First-principles data

compound & symmetry & system & theory & remark & result & observed \\
\hline
orthorhombic PbGe$_{7}$ & Pmm2, orthorhombic & - & r2SCAN+SOC & - & calculated energy band gap 0.0 eV & - \\
V2GaO4 & Fd-3m & +1% biaxial strain in the (110) plane & PET-MAD-S 1.6 (machine-learned potential) & - & volume per atom 10 Å3/atom & - \\
tetragonal Ge$_{3}$ZrPtS$_{7}$ & I4mm, tetragonal & - & GGA-PBEsol & - & volume per atom 22 Å3/atom & - \\
hexagonal Ta$_{2}$VN$_{3}$ & P-6, hexagonal & -2.25% biaxial strain in the (0001) plane & GGA-PBE & - & E(ε) − E(0) 23.73 meV per atom; mean biaxial stress (tension positive) -15.61 GPa & - \\
rhombohedral Ta$_{3}$V$_{8}$W & R3m, rhombohedral & +1.2% biaxial strain in the (0001) plane & LAK & - & density of electronic states g(E) within roughly 0.4 eV on either side of the Fermi level 0.732 states/eV per atom & - \\
GaAl2As3 & P-3m1 & - & PET-OMat-S (machine-learned potential) & - & compression modulus 74 GPa & - \\
wurtzite InAs & P63mc & +1% biaxial strain in the (11-20) plane & LDA & - & lowest zone-centre optic mode frequency (negative when imaginary) 40.19 cm-1 & - \\
rhombohedral PbBi$_{2}$SnO$_{6}$ & R32, rhombohedral & at 7.5 GPa & GGA-PBEsol & - & volume per atom 15 Å3/atom & - \\
monoclinic CaCdBr$_{4}$ & P2/m, monoclinic & +3% uniaxial strain along [001], other dimensions held & HSE06@PBE & - & calculated energy band gap 4.1 eV & - \\
4H-ZnS & P63mc & - & HSE06@PBE & - & calculated direct band gap 3.598 eV & band gap 3.85 eV (4H) \\
rhombohedral InVGe$_{2}$ & R3m, rhombohedral & - & LDA & - & density of electronic states g(E) within roughly 0.2 eV on either side of the Fermi level 0.503 states/eV per atom; avg. Fermi velocity v$_{F}$ 4.054 10⁵ m/s & - \\
MnFe2Ni & P4/mmm & +2% uniaxial strain along [001] & CHGNet 0.3.0 (machine-learned potential) & - & volume per atom 11 Å3/atom & - \\
trigonal ordered In$_{0.75}$Ga$_{0.25}$Se & P3m1, trigonal & +2% uniaxial strain along [11-20] & PBE+D3(BJ) & doubtful: the gap is so narrow that the bands may be inverted & hole effective mass m$_{h}$* harmonically averaged over directions 0.084 m_e & - \\
Co2Pd & P-3m1 & - & SCAN & - & total magnetic moment per atom 1.3 μ_B/atom & - \\
TiWAl2 & P3m1 & - & PET-MAD-S 1.6 (machine-learned potential) & without LO-TO splitting & highest Γ-point phonon frequency 379 cm-1 & - \\
monoclinic indium gallium aluminum arsenide (InGaAl8As10) & Cm & +2% (100) biaxial strain & PET-OMat-S (machine-learned potential) & - & E(ε) − E(0) 8.126 meV per atom; mean biaxial stress (tension positive) 2.648 GPa & - \\